Compound & Space group & Method & Remark & Energy of mixing from La2Ti2SiO9 and La2Ti2GeO9 in the C2/m structure [meV/atom] \\
\hline
monoclinic ordered La$_{2}$Ti$_{2}$Si$_{0.5}$Ge$_{0.5}$O$_{9}$ & Cm, #8 & DFT-HSE06 & doubtful: the cell and its end members may not have kept one structure & -0.537 \\